With HISS, we obtain for the V_O-In_Hf complex in m-hafnia (oxygen site having 3 hafnium neighbours, mean distance 2.08 Å, excess of spin-up over spin-down worth 0 μB at charge -1 and 1 μB at charge -2) (remark: such barriers missed their lab check, and real ones can be far lower) a classical e⁻ capture barrier (CCD curve crossing, q_initial = -1) of 0.08 eV and an electron capture barrier from Marcus theory (initial charge state -1) of 0.08 eV.
Calculations on Sc on Ga's site next to a vacancy of Ga in wurtzite GaN [P63mc] (net spin 2 μB at charge +1 and 3 μB at charge 0) with DD-r²SCAN (remark: may be a broken-symmetry spin state; the spin is unsure; the pair isn't bound at some charges; such barriers missed their lab check, and real ones can be far lower) yield a height of the crossing point above the initial-state minimum in the configuration coordinate diagram, hole capture at q = 0 of 0.05 eV and a non-radiative hole-capture barrier by Marcus theory, starting from charge state 0 of 0.07 eV.
Calculations on a W_i center in 4H-silicon carbide [#186] (N↑ − N↓ equivalent to 1 μB at q = +1 and 0 μB at q = 0) with HISS (remark: from an extrapolated curve; such barriers missed their lab check, and real ones can be far lower) yield a height of the crossing point above the initial-state minimum in the configuration coordinate diagram, hole capture at q = 0 of 2.36 eV.
Calculations on Re on Zr's site in monoclinic ZrO2 [P21/c] (net spin 1 μB at charge -4 and 0 μB at charge -5) with hybrid DFT (HSE06) (remark: one charge is never the lowest (negative U); such barriers missed their lab check, and real ones can be far lower) yield a classical e⁻ capture barrier (CCD curve crossing, q_initial = -4) of 0.02 eV and an electron capture barrier from Marcus theory (initial charge state -4) of 0.02 eV.
Calculations on a S_Si center in silicon (N↑ − N↓ equivalent to 1 μB at q = +1 and 0 μB at q = 0) with hybrid DFT (HSE06) (remark: from an extrapolated curve; such barriers missed their lab check, and real ones can be far lower) yield a classical e⁻ capture barrier (CCD curve crossing, q_initial = +1) of 0.85 eV.
Calculations on the V_N-Ge_Si complex in β-silicon nitride (on N bonded to 3 Si at 1.74 Å on average, magnetization 0 μB per cell at charge -1 and 1 μB per cell at charge -2, not the lowest-energy form at charge -1) with DFT (r2SCAN) (remark: from an extrapolated curve; such barriers missed their lab check, and real ones can be far lower) yield a classical e⁻ capture barrier (CCD curve crossing, q_initial = -1) of 0.00 eV.
With hybrid DFT (HSE06), we obtain for a Hf_Al center in alpha-aluminum oxide (N↑ − N↓ equivalent to 0 μB at q = -1 and 1 μB at q = -2) (remark: such barriers missed their lab check, and real ones can be far lower) a classical e⁻ capture barrier (CCD curve crossing, q_initial = -1) of 0.26 eV and an electron capture barrier from Marcus theory (initial charge state -1) of 0.25 eV.
Calculations on a V_Si center in α-quartz silicon dioxide (total magnetic moment 0 μB for q = 0 and 1 μB for q = -1, metastable configuration at q = -1) with hybrid DFT (HSE06) (remark: a lower electronic state was found; one charge is never the lowest (negative U); one vibration describes it poorly; such barriers missed their lab check, and real ones can be far lower) yield a height of the crossing point above the initial-state minimum in the configuration coordinate diagram, hole capture at q = -1 of 0.21 eV.
Calculations on an As_O center in monoclinic gallium(III) oxide (oxygen site having 4 gallium neighbours, mean distance 2.01 Å, excess of spin-up over spin-down worth 0 μB at charge +5 and 1 μB at charge +4) with DD-r²SCAN (remark: it has rearranged away from the named sites; the same atoms are lower as another defect; one charge is never the lowest (negative U); an unsure charge correction; the host also self-traps holes; such barriers missed their lab check, and real ones can be far lower) yield a height of the crossing point above the initial-state minimum in the configuration coordinate diagram, hole capture at q = +4 of 0.18 eV.